DFT results

1. SnSi4Ge5 (I-4), uniaxial [001] strain of -1%: optB86b-vdW direction-averaged hole mass mh (harmonic mean) 0.135 m₀